First-principles data

| Crystal | Symmetry | Case | Theory | Electronic density of states D(EF) per atom of the conducting material [states/(eV atom)] |
|---|---|---|---|---|
| CuAl2 | No. 140 | substrate-free layer, 0.99 nm thick, parallel to the (110) plane, 9 atomic layers, both faces Al-terminated and cut 1.35 Å above the next Al layer, with 4.9 Cl atoms/nm² adsorbed in an ordered layer on the top face | PBEsol on rescaled r2SCAN geometries | 0.356 |